DFT results

At the rev-vdW-DF2 level, H2O2* + O* → OOH* + OH* on Mo(110) predosed to 10.7 O per nm² (slab area 1.12 × 10⁻¹⁴ cm² per cell) (remark: not checked against measurements; an adsorbed state may be short-lived; a bond is so stretched that an adsorbate may be little more than its pieces; a pose with a barely broken bond is lower; includes a transfer of charge that depends on the cell, and is probably overstated; the layer has a lower arrangement that the search missed) shows a reaction energy (each species adsorbed separately) of -0.64 eV.